crystal  symmetry  case  method  result
Ti$_2$NbZn  No. 225  -  r²SCAN+rVV10  E$_f$ 0.0 eV per atom
CoAl$_6$Ge$_2$(21-30)  No. 189  no spin  r²SCAN+rVV10  surface formation energy 1.1 J m⁻²
K$_2$VTe$_3$O$_{12}$  No. 166  -  r2SCAN  E$_f$ -1.6 eV per atom
FeZrSbO$_6$  No. 14  -  r2SCAN  net magnetization 0.0 μ_B/atom
TlLaSe2  R-3m  -  r2SCAN  bulk modulus B$_0$ 38 GPa
BiTiNbO$_6$  No. 33  temperature: 300  r2SCAN  c-axis κ$_{lat}$ at 300 K from first-principles Boltzmann transport (r²SCAN) 2.65 W/m-K
NaTaN$_2$  No. 166  -  r2SCAN  average volume per atom 12 Å³ per atom
Ba3Al2P4  C2/c  wavelength: 355, thickness: 2000, diameter: 50, bias: 3, gap: HSE06, bands: semilocal  HSE06, with r²SCAN's spin-orbit correction  computed photodiode band gap 1.78 eV
ZnSeO3  Pnma  -  r2SCAN  net magnetization 0.0 μ_B/atom
In$_2$GeTe  No. 122  -  HSE06  computed band gap 0.4 eV
lanthanum zinc titanate(11-3)  No. 14  -  r2SCAN  surface formation energy 1.1 J m⁻²
VW$_7$  No. 123  -  r2SCAN  average volume per atom 16 Å³ per atom
MgIn2O4  P4122  temperature: 900, bands: hse06, carriers: electrons, doping: 19  strained cells' stresses (r²SCAN)  AMSET input longitudinal modulus 238 GPa
double perovskite barium indium niobate  -  temperature: 300  Boltzmann equation in PET-MAD, on a structure that the potential relaxed and DFT didn't  relative coherence contribution to the lattice thermal conductivity at 300 K (BTE, machine-learned potential) 5.99 %; four-phonon scattering fraction for heat-carrying phonons at 300 K (BTE, MLIP) 12.0 %; phonon mean free path at which the normalized cumulative κ$_L$ reaches 0.5 (BTE with an MLFF, T = 300 K) 10.1 nm; lattice thermal conductivity along the a axis at 300 K from the Boltzmann transport equation with a machine learning interatomic potential 6.32 W/m-K; κ$_L$ along b at 300 K (BTE, MLIP) 6.32 W/m-K; lattice thermal conductivity along [001] at 300 K obtained by solving the BTE with MLIP force constants 6.32 W/m-K
Mg$_5$VRh$_6$  No. 65  -  r2SCAN  phonon-limited resistivity along the most conductive direction at 300 K 9.66 uOhm cm
Sc$_6$Zr$_2$O  No. 12  -  r2SCAN  E$_f$ -0.7 eV per atom